## thallium tetrachloroaurate (C2/m)
r2SCAN+rVV10 results
net moment: 0.00 μB/atom

## Ni3Sb (I4/mmm)
r2SCAN meta-GGA results
net moment: 0.00 μB/atom

## LiYNi2As2 (P-3m1)
r2SCAN meta-GGA results
net moment: 0.00 μB/atom

## Cd2GeSe4 (I-42m)
r2SCAN+rVV10 results
net moment: 0.00 μB/atom

## LuRhF6 (R-3)
r2SCAN meta-GGA results
net moment: 0.00 μB/atom

## NaNi2Ge2 (I4/mmm)
DFT (PBE) results
net moment: 0.00 μB/atom

## IrPS (Pmn21)
r2SCAN meta-GGA results
net moment: 0.00 μB/atom

## SrPdAl2 (Cmcm)
r2SCAN meta-GGA results
net moment: 0.00 μB/atom

## RbLuF4 (P4/mbm)
r2SCAN meta-GGA results
net moment: 0.00 μB/atom

## cristobalite-type boron arsenate
r2SCAN meta-GGA results
net moment: 0.00 μB/atom

## Hg6(PF6)Te4F3 (P3m1)
r2SCAN meta-GGA results
net moment: 0.00 μB/atom

## potassium trichlorostannate (R-3)
r2SCAN+rVV10 results
net moment: 0.00 μB/atom